First-principles data

compound; case; theory; remark; orders of magnitude by which uptake on W(110) is faster than on Si3N4 at 150 °C; orders of magnitude by which uptake on W(110) is faster than on Si3N4 at 250 °C; orders of magnitude by which uptake on W(110) is faster than on Si3N4 at 350 °C
W(110) (bare) against a-Si3N4 terminated by NH2 at 4.3 per nm² and NH at 4.3 per nm²; "initial uptake of HfCl4 after the inhibitor trimethoxy(phenyl)silane (100 Pa; a full layer wherever it stays), under 10 Pa of precursor"; transition-state theory on r2SCAN+rVV10 (no better than guessing on published processes); "this method missed its lab check on sticking probabilities; first steps on ideal surfaces, not a film's selectivity; one patch of a glass that a learned potential made; the slab has a lower form; this approach missed its lab check on selectivity; uptake on Si3N4 may be too high; uptake on W(110) may be too high"; 0.0; 0.0; 0.0